[r2SCAN] ZrTiFe2Ir2In2 (P-4m2, No. 115), on the lattice of ZrTiFe2Ir2Al2: ⟨dNN⟩ = 2.612 angstrom, In-site bond length averaged over the 8 nearest neighbours = 2.628 angstrom
[PET-OMat-S (machine-learned potential)] CaTiIrAl (F-43m, No. 216): formation enthalpy = -0.40 eV per atom
[r2SCAN] SrCaCo4N4 (I422, No. 97): lattice constant a = 5.983 angstrom, unit cell dimension c = 8.042 angstrom, theoretical density = 4.839 g cm⁻³, ⟨dNN⟩ = 1.979 angstrom
[SevenNet-0 (machine-learned potential)] SrCaHf2O6 (P4/mmm): V/N = 14.0 Å3/atom
[r2SCAN] Pb5SnS6 (P2/m, No. 10), at 4.5 GPa: lattice constant a = 7.126 angstrom, cell length b = 4.113 angstrom, unit cell dimension c = 10.07 angstrom, theoretical density = 7.579 g cm⁻³, ⟨dNN⟩ = 2.892 angstrom, shortest S–X distance (X in the first shell) = 2.862 angstrom
[r2SCAN] Cu3AsSe4 (Pmm2, No. 25): calculated electronic band gap = 0.00 eV; vs observed: Cu3AsSe4 (I-42m): band gap 0.88 eV (298 K)
[GW (G0W0 from r2SCAN)] Na2H4InO4Br (P4/nmm, No. 129): calculated smallest direct gap = 6.119 eV
[PBEsol] Y2Si2O7 (P21/m, No. 11): orientationally averaged effective hole mass (harmonic average) = 4.237 mₑ